Calculated properties

We ran r²SCAN on CoPt2 (space group I41/amd) and found that its V/N is 14.2 A^3/atom.
We ran rev-vdW-DF2 on a neutral $\mathrm{V_{Ge}}$ center (4-fold site) in tetragonal La$_2$Rh$_4$Ge$_3$Si (space group No. 115) (40-atom supercell) and found that its density of states N(E) averaged over approximately E$_F$ ± 0.4 eV is 0.595 states/eV per atom.
When tetragonal K$_2$ICl (space group No. 123) is calculated with PBE0, the theoretical bandgap is 6.09 eV.
We ran PBEsol on a $\mathrm{Se_{As}}$ center in trigonal CaMn$_2$As$_2$ (calcium manganese arsenide) (space group No. 164) (1-in-12 replacement) and found that its density of states N(E) averaged over approximately E$_F$ ± 0.4 eV is 0.531 states/eV per atom, its total magnetization of the cell is 0.001 Bohr magnetons and its maximum atom-resolved spin moment is 3.422 Bohr magnetons.